Simulation summary

Crystal, Space group, System, Theory, Remark, Formation energy [eV]
trigonal ordered Zr0.75Ti0.25Sb0.5As0.5, P3m1, "Sb_Ti^{×}, vs. pure elements, 32 atoms/cell", GGA-PBEsol, -, 3.59
orthorhombic YAgZrS4 (yttrium silver zirconium sulfide), Imma, "V_S^{×} (next to 1 Ag, 1 Y and 2 Zr), vs. pure elements, 28 atoms/cell", r2SCAN meta-GGA, -, 3.64
triclinic ordered In0.25Ga0.75Te0.25Se0.75, P1, "Se_Te^{×} (site 1 of 2), vs. pure elements, 32 atoms/cell", optPBE-vdW, doubtful: it includes the strain energy of another functional's geometry, -0.60
tetragonal CePd2Ge2 (cerium palladium germanide), I4/mmm, "V_Ge^{×}, vs. pure elements, 25 atoms/cell", SevenNet-l3i5 (machine-learned potential), -, 1.55
tetragonal Sr14CaMg intermetallic, P4/mmm, "V_Sr^{×} (site 2 of 5), vs. pure elements, 32 atoms/cell", MACE-MPA-0 (machine-learned potential), -, 0.88
monoclinic Ba2HgAsBi, Cc, "H_i^{×}, vs. pure elements, 30 atoms/cell", r2SCAN meta-GGA, -, 0.71
monoclinic Ge7S2Se2Te3, Cm, "Se_S^{×} (site 1 of 2), vs. pure elements, 56 atoms/cell", HSE06 hybrid DFT, doubtful: it includes the strain energy of another functional's geometry, -0.09
Y3RuAl3Sn2, P31m, "neutral Y vacancy, 27-atom cell, from the pure elements", r2SCAN+rVV10+SOC, doubtful: it includes the strain energy of another functional's geometry, 3.86